* rhombohedral titanium(IV) selenide (TiSe2) [R-3m, no. 166]: rev-vdW-DF2 formation energy -1.15 eV/atom
* tetragonal HfO6Pb2Zr [P4mm, no. 99]: DFT-LDA formation energy -2.81 eV/atom